formula & symmetry & method & calculated energy gap including spin-orbit interaction [eV] \\
\hline
Sr8AsP3Br4 & R-3m & HSE06 hybrid DFT & 2.10 \\